DFT results

crystal & symmetry & case & theory & remark & result \\
\hline
Hf$_4$S$_2$Se$_5$Te & Pm, no. 6 & Bi$_{Se}$ (site 4 of 5), substitution level 1/20 & r²SCAN & doubtful: it includes the strain energy of another functional's geometry & energy of substitution 3.2 eV \\
calcium pyroniobate & Fd-3m, no. 227 & Cu$_{Nb}$, substitution level 1/8 & r²SCAN+rVV10 & doubtful: the moment doesn't fit the electron count, so bands are partly filled on this k-mesh & cell spin magnetic moment 0.667 Bohr magnetons; max. atomic spin moment m$_s$ 0.229 Bohr magnetons \\
Y$_5$InGa$_2$ & I4/mcm, no. 140 & neutral V$_{Y}$ (4-fold site), pure-element reservoirs, 32-atom supercell & r²SCAN & - & E$_{form}$ 1.7 eV \\
Ca$_4$Cd$_3$HgGe$_4$ & I-42m, no. 121 & - & SG4 & - & N(E) within ~0.4 eV of E$_F$ 0.288 states/eV per atom; mixing energy relative to CaHgGe and CaCdGe in the P4/nmm structure -2.747 meV/atom \\
tantalum diselenide & P-6m2, no. 187 & O$_{Se}$ (site 3 of 4), 12.5% O substitution & HSEsol & - & N(E) within ~0.4 eV of E$_F$ 0.549 states/eV per atom \\
Pb4S3Se & Pmmn & (100) surface, 8.4 Å film & r²SCAN & - & specific surface energy 0.3 J/m^2 \\
NbMnRuIr & F-43m, no. 216 & - & vdW-DF & - & N(E) within ~0.2 eV of E$_F$ 0.370 states/eV per atom; mean magnitude of the group velocity on the Fermi surface 4.205 10⁵ m/s; spin polarization around the Fermi energy 20.16 %; max. atomic spin moment m$_s$ 3.614 Bohr magnetons \\
Sc4RhAu2Ag & R-3m & - & SevenNet-0 (machine-learned potential) & - & volume per atom 19 Å³/atom \\
TiNbSi$_4$ & C2/m, no. 12 & - & r²SCAN+D3(BJ) & - & ΔH$_f$ -0.5 eV atom⁻¹ \\
CsLu2Br7 & Cmmm & - & mBEEF & doubtful & m$_h$* (harmonic average over directions) 2.249 m_0 \\
KNi2Sb2P2 & Immm & - & optB88-vdW & - & N(E) within ~0.4 eV of E$_F$ 0.492 states/eV per atom \\
YTi$_2$Ir$_2$ & - & (100) slab, film thickness ~8 Å, plane indexed on the ordered lattice, Pt replacing the outermost Ir atoms & GGA-PBEsol & - & N(E) within ~0.2 eV of E$_F$ 1.166 states/eV per atom; spin polarization around the Fermi energy -0.02 %; max. atomic spin moment m$_s$ 0.293 Bohr magnetons \\
molybdenum ditelluride & P-6m2, no. 187 & two-dimensional (2D) nanosheet, 1 layer thick & r²SCAN+rVV10 & - & electron band mass 0.52 m_0 \\
TiTa$_2$NbO$_8$ & Pmm2, no. 25 & - & MACE-MPA-0 (machine-learned potential) & doubtful: it relaxed to a cell whose proportions differ from the given one's by over 8% & volume per atom 18 Å³/atom \\
CaTi2In4 & I4/mmm & - & GGA-PBEsol & - & volume per atom 21 Å³/atom \\
K$_2$FeO$_6$I & Fm-3m, no. 225 & neutral Fe$_{I}$, 40-atom supercell & HSE & not the ground state & computed largest energy gap near the Fermi level 0.475 eV; computed E$_{LUMO}$ − E$_{HOMO}$ 0.366 eV; cell spin magnetic moment 25 Bohr magnetons; max. atomic spin moment m$_s$ 4.235 Bohr magnetons \\